K3 O3 S1 V1 (P21/m), substitutional barium impurity at the potassium site (Ba_K), Wyckoff position 2e (0.26, 0.25, 0.5), at the chemical potential limit most favorable to the defect
functional: r2SCAN with HSE06 band edges
remark: further charges may be stable
formation energy with Fermi level in mid gap: -0.27 eV

CuAu-I ordered InGaAs2 (P-4m2), Si on In's site next to Te on As's site, an ordered alloy
functional: HSE06
binding energy (positive if they attract) (Si_In(+1) + Te_As(+1) → Si_In–Te_As(+2)): -0.44 eV

Bi2 Ge1 Se4(0001) surface (R-3m), terminated by Se over Bi
functional: r2SCAN+rVV10
outer atoms move out from slab middle (Se): 0.00 Å

As2 Rb2 Si1(110) surface (Ibam), terminated by Rb over As, from the bulk band edges
functional: HSE06
remark: The ionisation energy lies outside the usual range, so it may be wrong
electron affinity: 0.18 eV

Ba10 Cu5 O17(010) surface (P-1), terminated by BaO over O
functional: r2SCAN
work function: 3.01 eV

fluorite-type gadolinium dihydride(110) surface, terminated by GdH2 over GdH2
functional: r2SCAN
work function: 1.87 eV

MgSnN2 (Pna21), interstitial H
functional: HSE06
transition level above valence band (+1/0): 2.24 eV
transition level below conduction band (+1/0): 0.03 eV

rock-salt magnesium oxide, defect pair of a substitutional nitrogen impurity at the oxygen site and a substitutional boron impurity at the magnesium site (N_O–B_Mg)
functional: HSE06
metastable transition level above valence band (0/-1): 6.40 eV
metastable transition level below conduction band (0/-1): 0.14 eV
metastable transition level above valence band (-1/-2): 6.06 eV
metastable transition level below conduction band (-1/-2): 0.48 eV

vanadium(V) oxide (C2/m), lithium interstitial defect (Li_i)
functional: r2SCAN+rVV10 with HSE06 band edges
remark: further charges may be stable
transition level above valence band (+1/0): 2.67 eV
transition level below conduction band (+1/0): 0.47 eV

LaLuO3 (Pnma), Zr on La's site
functional: r2SCAN with HSE06 band edges
transition level above valence band (+1/0): 4.79 eV
transition level below conduction band (+1/0): 1.58 eV
transition level above valence band (-2/-3): 5.59 eV
transition level below conduction band (-2/-3): 0.77 eV

lithium cuprate(103) surface (Immm), terminated by Li over O
functional: r2SCAN
surface energy: 0.85 J/m²

zinc-blende silicon carbide, defect pair of a silicon-site vacancy and a substitutional boron impurity at the carbon site (V_Si–B_C)
functional: HSE06
remark: B_C–v_Si(-1) can rearrange into a lower defect; v_Si can rearrange into a lower defect
binding energy (positive if they attract) (Fermi level at the conduction band's bottom): 0.59 eV

titanium trialuminide(101) surface (I4/mmm), terminated by a half-occupied layer of Al over Al, Ti, Al, Al, Al and Al and, on the other side, terminated by a half-occupied layer of Al over Al, Ti, Al and Ti
functional: r2SCAN
mean surface energy: 1.93 J/m²
mean tensile surface stress averaged over directions: 2.2 N/m

Fe2 Gd1 Si2(001) surface (I4/mmm), terminated by Si over 2 Fe and, on the other side, terminated by Gd over Si
functional: r2SCAN
mean surface energy: 1.95 J/m²
mean tensile surface stress averaged over directions: 0.3 N/m

ZrCuSiAs-type LaZnAsO, oxygen-site vacancy (V_O)
functional: r2SCAN with HSE06 band edges
remark: further charges may be stable
unpaired electrons (charge +2): 0.00
unpaired electrons (charge +1): 1

O10 Sr1 V4(01-1) surface (P-1), terminated by O (out of VO) over V (out of VO) and O
functional: r2SCAN+U
outer atoms move out from slab middle (O): -0.04 Å